First-principles data

According to r²SCAN, Ba2MgAg6Ga (R-3m) has a Mg quadrupolar coupling constant C_Q (absolute value) of 10.6 MHz, a highest NQR transition frequency for Mg of 3.19 MHz, a zz component of the Ag electric-field-gradient tensor in its principal axis system of -8.62 ×10²¹ V/m², a η_Q(Ag) of 0.68, a zz component of the Ga electric-field-gradient tensor in its principal axis system of 5.18 ×10²¹ V/m² and a η_Q(Ga) of 0.00.

At the r²SCAN+rVV10 level, Rb2SrCdP2 (Pmc2_1) shows an E above hull of 12 meV/atom, an energy of cohesion of 2.70 eV atom⁻¹ and a volumetric mass density of 4.25 g/cm^3.

At the r²SCAN level, CaRhAs2 (P4/nmm) shows a C_abs/V of a small sphere in water (400–700 nm) of 22 μm²/μm³ and a C_abs/V of a small sphere in water (700–1350 nm) of 4.5 μm²/μm³.

According to r²SCAN, CaZr4Ru5 (P4/mmm) has a bare conduction-electron plasma energy E_p of 4.71 eV, a smallest principal Drude plasma energy ħω_p of 3.56 eV, an energy of the lowest plasmon mode of 12.02 eV, a solar absorptivity of the opaque material of 45 %, a luminous transmittance of a 10 nm thick film of 28 % and an energy width ΔE of the hyperbolic window of 0.00 eV.